Computed values

DFT-r2SCAN gives BaHfTa2O8 (P-3m1) a bulk modulus K of 66 GPa.

DD-RSH-CAM predicts that C14H14I2N2OZn (P-1) has a calculated electronic band gap of 4.41 eV.

DFT-HSE06 gives ScMo2AlIn3 (Cmmm) (Cmmm order with 50% unlike pairs) (remark: doubtful: it includes the strain energy of another functional's geometry) a relative energy vs. Fmm2 ordering of -0.278 meV/atom.

DFT-r2SCAN gives α-zirconium a lattice constant a of 3.241 Å, a c of 5.166 Å, a mass per unit volume of 6.445 g cm⁻³ and an average nearest-neighbor distance of 3.190 Å. In the lab, Zr (P63/mmc) shows a = 3.232, c = 5.148 Å (α, hP2, 298 K) and a density of 6.49 g/cm³ (hcp, 298 K).

TPSS gives γ-titanium monoaluminide (+0.5% uniaxial strain along [001]) a DOS near E_F (about ±0.2 eV) of 0.888 states/eV per atom and a mean magnitude of the group velocity on the Fermi surface of 3.742 10⁵ m/s.

DFT-PBEsol gives Co5Al4Ge (No. 123) (no spin) a V/N of 11.3 A^3/atom.

GW (G0W0@r2SCAN) predicts that Cu4CdSi2S7 (No. 5) has a calculated electronic band gap of 1.93 eV.

DFT (LDA) predicts that In5MnPt6 (Immm) (remark: doubtful: it includes the strain energy of another functional's geometry) has a formation energy of -0.32 eV per atom.

MS-B86bl predicts that CrRh4 (No. 87) (-3% biaxial strain in the (001) plane, other dimensions held) has a magnetization M of 0.36 μB/atom.

WC gives Nb2Co (No. 164) a magnetization M of 0.35 μB/atom.

PBE0 gives NaBiPb2O6 (No. 99) a calculated E_g (direct) of 2.785 eV.

DFT-HSE06 predicts that Ba2SrZr2SnO9 (P-3m1) has a V/N of 14.3 A^3/atom.

WC gives Cu2HgTiS4 (No. 121) (+1.5% uniaxial strain along [100]) a V/N of 20.0 A^3/atom.

r2SCAN+rVV10 predicts that Pb3Cd2S5 (No. 139) (-1.5% biaxial strain in the (100) plane) has a hole effective mass m_h* harmonically averaged over directions of 0.241 m₀, a ΔE vs. the undeformed cell of 4.061 meV/atom and a mean in-plane stress (negative in compression) of -1.842 GPa.

HSE06+D3(BJ) gives C16H6F4N2O2 (No. 14) a minimum optical phonon frequency ω_min at the Γ point (imaginary modes negative) of 38.01 cm^-1.

MS0 gives Ti4Ge2SnPb (No. 10) a DOS near E_F (about ±0.2 eV) of 0.441 states/eV per atom.

DFT-PBEsol gives CaCoNiGe2 (P42/mmc) a second-order elastic constant C12 of 48.70 GPa, a second-order elastic constant C13 of 76.52 GPa, a second-order elastic constant C33 of 164.8 GPa, a second-order elastic constant C44 of 63.74 GPa, a ν_H of 0.273 and a polycrystalline longitudinal elastic wave velocity v_l of 5.222 km s⁻¹.

MACE-MPA-0 (machine-learned potential) predicts that Ti3Ir2Cu (P-3m1) has a formation energy of -0.63 eV per atom.

r2SCAN+rVV10 gives Cs2CoF5 (No. 123) a DOS near E_F (about ±0.4 eV) of 0.354 states/eV per atom and a highest spin magnetic moment among all atomic sites of 3.142 Bohr magnetons.

PET-MAD-S 1.6 (machine-learned potential) predicts that HfTiRh6In4 (No. 38) (+1% biaxial strain in the (001) plane) (remark: doubtful: it relaxed to a cell whose proportions differ from the given one's by over 8%) has a ΔE vs. the undeformed cell of 2.160 meV/atom and a mean in-plane stress (negative in compression) of 2.116 GPa.

SCAN+rVV10 gives Cu2AuIn (No. 123) a DOS near E_F (about ±0.2 eV) of 0.272 states/eV per atom and a mean magnitude of the group velocity on the Fermi surface of 11.72 10⁵ m/s.

HSEsol+SOC predicts that ZrInAl2 (No. 123) (remark: doubtful) has a mean magnitude of the group velocity on the Fermi surface of 6.569 10⁵ m/s.

MACE-MPA-0 (machine-learned potential) predicts that Ca2Fe2Ge2N (No. 12) (remark: without LO-TO splitting) has a maximum zone-center phonon frequency (no LO-TO splitting) of 725 cm^-1.

PET-MAD-S 1.6 (machine-learned potential) gives AlTa2W8 (No. 12) a minimum optical phonon frequency ω_min at the Γ point (imaginary modes negative) of 89.87 cm^-1.